First-principles data

SbF3 in Fm-3m by GGA-PBE (remark: without LO-TO splitting) -> maximum zone-center phonon frequency (no LO-TO splitting) 342 1/cm
Cu5Ni2 in #12, -2% biaxial strain parallel to (001) by GGA-PBE -> a 7.848 Å, unit-cell edge length b 3.537 Å, unit cell dimension c 5.838 Å, volumetric mass density 9.025 g/cm^3, average nearest-neighbor distance ⟨dNN⟩ 2.491 Å, shortest Ni nearest-neighbour distance 2.487 Å
L12 MnNi3 in #221, +1% biaxial strain parallel to (111) by GGA-PBEsol -> a 3.522 Å, volumetric mass density 8.783 g/cm^3, average nearest-neighbor distance ⟨dNN⟩ 2.478 Å, shortest Ni nearest-neighbour distance 2.478 Å, maximum distance from Ni to its first-shell neighbors 2.503 Å, out-of-plane strain ε⊥ for the (111) orientation -0.517 %; vs measured: unstrained MnNi3 (L1_2, Pm-3m): a = 3.59 Å
WSiC2 in P3m1, P3m1 order with 25% unlike pairs by rev-vdW-DF2 (remark: doubtful: it includes the strain energy of another functional's geometry) -> E_form 0.17 eV atom⁻¹
SnZrSr2O6 in #99 by GGA-PBEsol -> V/N 13.8 Å3/atom
ordered Cd0.75Zn0.25Br2, atomically thin sheet, constrained to the Cd3ZnCl8 lattice by HSE06@PBE -> calculated lowest direct bandgap 4.657 eV
ZrC in R-3m by AM05 -> D(E) averaged from about 0.2 eV below to about 0.2 eV above EF 0.532 states/eV per atom
ordered TiGe0.5Si0.5 in #123, at p = 8 GPa by GGA-PBE -> D(E) averaged from about 0.2 eV below to about 0.2 eV above EF 0.581 states/eV per atom
ZrNbPb2O6 in #225, +1% [110] uniaxial strain by GGA-PBE -> volumetric mass density 8.135 g/cm^3, average nearest-neighbor distance ⟨dNN⟩ 2.207 Å, shortest Nb nearest-neighbour distance 2.021 Å, maximum distance from Nb to its first-shell neighbors 2.027 Å, average transverse strain -0.416 %
SnSi5C6 in #156, -1% [1-100] uniaxial strain by HSE06@PBE -> calculated VBM–CBM gap 1.42 eV
hcp Sc in P63/mmc, +2.25% biaxial strain in the (10-10) plane by r²SCAN -> calculated VBM–CBM gap 0.00 eV; vs measured: unstrained Sc (P63/mmc): band gap = 0 eV (a metal, no gap)
ordered Sn0.5Ge0.5Si2N4 in #6, +0.5% biaxial strain parallel to (001) by GFN1-xTB (tight binding) -> strain energy per atom 0.540 meV/atom, average in-plane stress (tensile positive) 1.439 GPa
MgCdZnO3 in P3m1 by revPBE -> E_form -1.69 eV atom⁻¹
SiC in P-6m2 by AM05 -> D(E) averaged from about 0.2 eV below to about 0.2 eV above EF 0.289 states/eV per atom, mean carrier speed at the Fermi energy 10.78 10⁵ m/s, relative total energy (P3m1 phase taken as zero) 1205 meV/atom
ordered Si0.5Ge0.125Sn0.375 in #3, ε_biax = -3% in the (001) plane, all other strains zero by r²SCAN -> average nearest-neighbor distance ⟨dNN⟩ 2.437 Å, shortest Sn nearest-neighbour distance 2.530 Å, maximum distance from Sn to its first-shell neighbors 2.682 Å
Al2NP in #160, -2.25% strain along the [0001] axis, no transverse cell relaxation by PET-OMat-S+D3(BJ) (machine-learned potential) -> lowest zone-center optical phonon frequency (negative if imaginary) 146.2 1/cm